tetragonal MgY2SiN4 (#121)
functional: DFT (PBEsol)
Debye temperature (elastic): 380.0 K

monoclinic Ti2TaW6 (#12)
functional: DFT (PBEsol)
Debye temperature (elastic): 315.6 K